DFT results

formula, space group, case, functional, result
YPt2Ge, P63/mmc, -, DFT (PBEsol), lowest zone-centre optic mode frequency (negative when imaginary) 64.83 cm-1
Cd1 O4 Pd3, Pm-3n, "neutral cadmium self-interstitial (Cd_i), 32 atoms per supercell, pure elements as reference", DFT (PBEsol), energy of formation 4.57 eV
Al1 Mg5 Pd1, P4/mmm, "magnesium-site copper (CuMg) (14-fold site), site fraction 1/20", BEEF-vdW, electronic density of states near the Fermi level (within about 0.4 eV) 0.346 states/eV per atom
stannite copper cadmium germanium selenide, -, "copper-site tantalum (TaCu), site fraction 1/8", r2SCAN meta-GGA, lattice constant a 5.797 Å; unit-cell parameter c 11.46 Å; ⟨d⟩ from the doped site to its 4 NNs 2.447 Å; change in cell volume per atom 4.253 %
Sc4ZrRh, C2/m, "(110) surface, 6.3 Å film", r2SCAN meta-GGA, E_surf 1.55 J m⁻²
ScRhNi2B, P4/mmm, -, vdW-DF3-opt1, electronic density of states near the Fermi level (within about 0.4 eV) 0.624 states/eV per atom
Zr4Co7Ge6, Im-3m, "Fe substituting for Ge, 1 in 12", DFT (PBEsol), electronic density of states near the Fermi level (within about 0.4 eV) 0.561 states/eV per atom; spin polarization P close to the Fermi level 2.30 %; total spin magnetic moment of the cell 3.095 μ_B; largest on-site spin moment 2.188 μ_B
As2 Ca1 K2 Mg1, P-4m2, "arsenic-site silicon (SiAs), site fraction 1/8", HSE06 hybrid DFT, computed max. energy gap near EF 0.918 eV; computed E_gap (HOMO-LUMO) 0.918 eV; total spin magnetic moment of the cell 1 μ_B; largest on-site spin moment 0.214 μ_B